{"formula": "Si at the Σ11(332)[1-10] STGB in bcc W", "case": "W-site substitution, solute areal density 4.25 nm⁻²", "xc": "PBEsol + spin-orbit coupling + Landauer transport", "remark": "the same calculation in r2SCAN missed its lab check on pure metals' clean boundaries; may not be converged", "specific resistance added to the clean boundary's [fΩ m²]": -0.56, "specific resistance [fΩ m²]": 1.41, "mean electron reflection probability [%]": 52.6, "Landauer conductance per area [×10¹⁵ S/m²]": 0.3731}
{"formula": "substitutional Ta on Al sites at the Σ3 (111)[1-10] STGB in CsCl-structured NiAl", "case": "GB solute coverage = 7.04 atoms nm⁻²", "xc": "r2SCAN + Landauer transport", "remark": "this method missed its lab check on pure metals' clean boundaries; may not be converged", "specific resistance added to the clean boundary's [fΩ m²]": 1.91, "specific resistance [fΩ m²]": 2.61, "mean electron reflection probability [%]": 73.8, "Landauer conductance per area [×10¹⁵ S/m²]": 0.2827}
{"formula": "Sn impurity at the hcp Ru (20-21)[1-210] symmetric tilt GB", "case": "Ru-site substitution, solute areal density 4.18 nm⁻²", "xc": "LAK + Landauer transport", "remark": "the same calculation in r2SCAN missed its lab check on pure metals' clean boundaries; may not be converged", "specific resistance added to the clean boundary's [fΩ m²]": 0.326, "specific resistance [fΩ m²]": 0.792, "mean electron reflection probability [%]": 54.4, "Landauer conductance per area [×10¹⁵ S/m²]": 0.6862}
{"formula": "Ni at the Σ7(321)[-111] symmetric tilt GB in bcc Mo", "case": "Mo-site substitution, solute areal density 2.69 nm⁻²", "xc": "r2SCAN + Landauer transport", "remark": "this method missed its lab check on pure metals' clean boundaries; may not be converged", "specific resistance added to the clean boundary's [fΩ m²]": 0.175, "specific resistance [fΩ m²]": 0.942, "mean electron reflection probability [%]": 52.8, "Landauer conductance per area [×10¹⁵ S/m²]": 0.5611}
{"formula": "P solute at the Σ9 (114)[1-10] STGB in fcc Rh", "case": "Rh-site substitution, solute areal density 3.26 nm⁻²", "xc": "PBEsol + Landauer transport", "remark": "the same calculation in r2SCAN missed its lab check on pure metals' clean boundaries; the solute changed the boundary's structure; may not be converged", "specific resistance added to the clean boundary's [fΩ m²]": 0.138, "specific resistance [fΩ m²]": 0.557, "mean electron reflection probability [%]": 56.8, "Landauer conductance per area [×10¹⁵ S/m²]": 1.019}
{"formula": "C at the Σ5 (001) twist grain boundary in fcc Ir", "case": "interstitial, 2.71 solute atoms per nm²", "xc": "LAK + Landauer transport", "remark": "the same calculation in r2SCAN missed its lab check on pure metals' clean boundaries; may not be converged", "specific resistance added to the clean boundary's [fΩ m²]": -0.014, "specific resistance [fΩ m²]": 0.610, "mean electron reflection probability [%]": 54.8, "Landauer conductance per area [×10¹⁵ S/m²]": 0.8995}
{"formula": "Ni substituting for Al at the Σ3 (111)[1-10] symmetric tilt grain boundary in CsCl-type RuAl", "case": "6.49 solute atoms per nm²", "xc": "r2SCAN + Landauer transport", "remark": "this method missed its lab check on pure metals' clean boundaries; the functionals differ widely on the added resistance; the functionals differ on the solute's moment; may not be converged", "specific resistance added to the clean boundary's [fΩ m²]": 0.6, "specific resistance [fΩ m²]": 2.10, "mean electron reflection probability [%]": 74.5, "Landauer conductance per area [×10¹⁵ S/m²]": 0.3545}
{"formula": "boron-containing Σ = 5 (001) twist boundary in face-centred cubic Cu", "case": "interstitial solute, N/A = 1.56 nm⁻²", "xc": "PBEsol + Landauer transport", "remark": "the same calculation in r2SCAN missed its lab check on pure metals' clean boundaries; the solute changed the boundary's structure; may not be converged", "specific resistance added to the clean boundary's [fΩ m²]": 0.029, "specific resistance [fΩ m²]": 0.189, "mean electron reflection probability [%]": 17.4, "Landauer conductance per area [×10¹⁵ S/m²]": 0.9173}
{"formula": "C on the Si site at the (111) twin boundary in MnP-type NiSi", "case": "GB solute coverage = 0.88 atoms nm⁻²", "xc": "PBEsol + Landauer transport", "remark": "the same calculation in r2SCAN missed its lab check on pure metals' clean boundaries; may not be converged", "specific resistance added to the clean boundary's [fΩ m²]": 0.070, "specific resistance [fΩ m²]": 1.54, "mean electron reflection probability [%]": 48.8, "Landauer conductance per area [×10¹⁵ S/m²]": 0.3179}
{"formula": "Ru occupying Ti sites at the (131) twin plane in C54 TiSi2", "case": "coverage of 1.37 solute atoms per nm², with c the longest axis and a the shortest", "xc": "PBEsol + Landauer transport", "remark": "the same calculation in r2SCAN missed its lab check on pure metals' clean boundaries; may not be converged", "specific resistance added to the clean boundary's [fΩ m²]": 0.010, "specific resistance [fΩ m²]": 1.93, "mean electron reflection probability [%]": 54.6, "Landauer conductance per area [×10¹⁵ S/m²]": 0.2828}
{"formula": "Mg substituting for Cu at the (211) twin boundary in θ-CuAl2", "case": "2.71 solute atoms per nm²", "xc": "r2SCAN + Landauer transport", "remark": "this method missed its lab check on pure metals' clean boundaries; may include another fault beside the boundary; a lower, rearranged form isn't counted; may not be converged", "specific resistance added to the clean boundary's [fΩ m²]": 0.066, "specific resistance [fΩ m²]": 0.980, "mean electron reflection probability [%]": 48.2, "Landauer conductance per area [×10¹⁵ S/m²]": 0.4921}
{"formula": "Mn at the Si site of the Σ3 (112) symmetric tilt grain boundary about [1-10] in fluorite CoSi2", "case": "GB solute coverage = 2.89 atoms nm⁻²", "xc": "r2SCAN + Landauer transport", "remark": "this method missed its lab check on pure metals' clean boundaries; what a magnetic solute adds depends strongly on the functional; may not be converged", "specific resistance added to the clean boundary's [fΩ m²]": 0.31, "specific resistance [fΩ m²]": 2.02, "mean electron reflection probability [%]": 62.1, "Landauer conductance per area [×10¹⁵ S/m²]": 0.3076}